DFT results

Compound	Symmetry	Case	Theory	Remark	Result
CCCC/NiAl(110) with mixed Al/Ni termination	-	-	rev-vdW-DF2	-	q_ads (Bader) -2.50 e; change in work function due to adsorption of one adsorbate per 0.94 nm² -0.03 eV; maximum harmonic vibrational wavenumber of the adsorbate 1808 cm-1
SiGe	F-43m	recoiling Ge atom, bonded to 4 Si, 144-atom cell at 0 K, kicked along [1 0.08 0.09], 55° from pointing at a bonded neighbour, on a line that passes 1.4 Å from the Si atom 4.4 Å ahead, one trajectory after a recoil of 20.6 eV	HSE06 on r2SCAN geometries	not checked against measurements	maximum potential energy along the trajectory relative to the perfect crystal 17.43 eV
amorphous InGaZnO4 containing an H_i defect	-	q = -1, d(H–Ga) = 1.59 Å, 2.07 Å, d_min(H···O) = 2.56 Å	r2SCAN	a learned potential made the glass; this method's wavenumbers just missed their lab check	highest harmonic vibrational frequency of H 1762 cm-1; net Bader charge of H -0.43 e
(O2)_i in amorphous In–Ga–Zn–O (In:Ga:Zn = 5:1:3)	-	adjacent to a void, where the charge 0 state is a triplet O2 molecule with no metal bound to either O, Fermi energy at the conduction band edge, relative to gaseous O2	r2SCAN	a learned potential made the glass; not checked against measurements, and a related check on crystals missed; without dispersion; one site in one model	formation energy at charge 0 0.33 eV; formation energy at charge -1 0.39 eV; formation energy at charge -2 0.83 eV
F_O defect in amorphous Ga2O3	-	for EF at the conduction band minimum and ½F2 and ½O2 reservoirs, at the oxygen site formerly bound to gallium at 1.84, 1.84 and 1.91 Å	r2SCAN	a learned potential made the glass; not checked against measurements; one site in one model; may include the glass's own relaxation; the ion has left its site, so it's more like an interstitial near a neutral vacancy	formation energy at charge -1 0.63 eV
ZnO (P63mc) with In on 2.08% of the Zn sites (8.8×10²⁰ cm⁻³)	-	periodic array of neutral dopants, at the undoped r2SCAN lattice, no spin-orbit coupling	TASK on r2SCAN geometries	not checked against measurements	number of free electrons per dopant atom 1
bare monoclinic HfO2(-111)	-	C atom (bonded to H, N and C; one of 2 alike) of intact adsorbed pyridine, coverage 0.76 per nm²	PBEsol ΔSCF on r2SCAN+rVV10 geometries	its lab check passed, but had no case like this	C 1s XPS binding energy referred to the vacuum level of the surface before adsorption and calibrated to a single measured peak 291.40 eV
CH2CC adsorbate on (021)-oriented C49 TiSi2 terminated by its Si plane (lattice constants a < c < b)	-	-	r2SCAN+rVV10//rev-vdW-DF2	the same calculation in rev-vdW-DF2 missed its lab check	ΔEf [CH4(g)/H2(g) reference] 4.08 eV
pristine W(110)	-	reaction [C5H4N]* + Hf(NEtMe)4 → NEtMe* + [C5H4N]Hf(NEtMe)3* (Hf(NEtMe)4 = tetrakis(ethylmethylamido)hafnium) at a full inhibitor layer of pyridine (bound by pyridine → C5H4N* + ½ H2; 4.7 per nm²), A = 1.48 nm² per cell	optB88-vdW//r2SCAN+rVV10	not checked against measurements; a structure isn't fully relaxed; from a constrained structure, not a true saddle	TS energy relative to separated reactants 5.93 eV; activation barrier relative to the adsorbed state 6.87 eV
Al(CH3)2Cl* dissociation to Al(CH3)2* + Cl* on the CoAl(110) surface exposing both Al and Co	-	-	RPBE//rev-vdW-DF2	it probably has a faster way to split; no saddle was found on the path	barrier along the proposed path, relative to the adsorbed reactant 0.00 eV; apparent barrier along the proposed path, referenced to the gas-phase reactant -0.54 eV
polar orthorhombic (Pca21) Hf0.5Zr0.5O2 with Y on 12.5% of the cation sites and compensating vacancies on 3.12% of the O sites	-	(111) film at +2% biaxial strain, one quasi-random Hf14Zr14Y4O62 cell	r2SCAN	not checked against measurements; the polar phase is strongly distorted	unit-cell parameter a 5.296 Å; b 5.137 Å; c lattice parameter 5.164 Å
gas-phase reaction InMe2(OMe) → InHMe2 + HCHO	-	-	PBE0-D3(BJ)	-	size of the imaginary frequency along the reaction coordinate at the transition state 288 cm-1; internuclear distance of the partially broken C-H bond in the activated complex 1.914 Å; internuclear distance of the partially broken In-O bond in the activated complex 2.403 Å; dTS(In-H), forming bond 1.837 Å